DFT results

TiBr3, nanosheet by r²SCAN+rVV10 (remark: doubtful: it includes the strain energy of another functional's geometry) -> ΔEf -1.61 eV/atom